r2SCAN+rVV10 predicts that LaAuSb [P63/mmc] has a real permittivity ε′ at 633 nm of 9.1 and an imaginary part of the relative permittivity at 633 nm of 21. r2SCAN+rVV10 gives Y$_{5}$BiSe$_{5}$ [C2/m] a L* (CIELAB colour) of 52, a CIE 1976 a* coordinate of -7, a b* value of -6 and a chroma (C*$_{ab}$) of 9. DFT (r2SCAN) predicts that Ca$_{2}$Pd$_{4}$Sn$_{3}$Bi [P-4m2] has a (ρλ)_max (worst transport axis) of 42.8 ×10⁻¹⁶ Ω m². r2SCAN+rVV10 gives C$_{9}$H$_{18}$N$_{2}$O$_{3}$S [P-1] a n(N 2p) per atom summed over filled states of 3.0, a DOS-weighted average of E − E$_{VBM}$ over occupied N 2p states of -5.82 eV, a n(S 3p) per atom summed over filled states of 1.3 and a DOS-weighted average of E − E$_{VBM}$ over occupied S 3p states of -5.64 eV. DFT (r2SCAN) gives Co3Ir [P63/mmc] an intraband plasma frequency of 5.43 eV, a square root of the mean-square Fermi velocity of 4.20 ×10⁵ m/s, a product of resistivity and mean free path of 8.34 ×10⁻¹⁶ Ω m², an ω$_{p}$,min of 5.06 eV, a maximum plasma frequency of 6.11 eV and a figure of merit ρλ along the optimal transport axis of 5.98 ×10⁻¹⁶ Ω m². DFT (r2SCAN) gives Ru2CuAl3 [Cmmm] an intraband plasma frequency of 4.50 eV, a square root of the mean-square Fermi velocity of 5.47 ×10⁵ m/s, a product of resistivity and mean free path of 16.3 ×10⁻¹⁶ Ω m², an ω$_{p}$,min of 4.12 eV, a maximum plasma frequency of 4.84 eV and a figure of merit ρλ along the optimal transport axis of 15.0 ×10⁻¹⁶ Ω m². DFT (r2SCAN) gives CuAl [Cm] an imaginary dielectric function ε$_{2}$ (interband only) at 3 eV of 14 and an imaginary dielectric function ε$_{2}$ (interband only) at 5 eV of 6.6. DFT (r2SCAN) gives La$_{2}$MgPt$_{4}$Sn$_{3}$ [P-4m2] a real permittivity ε′ at 633 nm of -1.6 and an imaginary part of the relative permittivity at 633 nm of 13.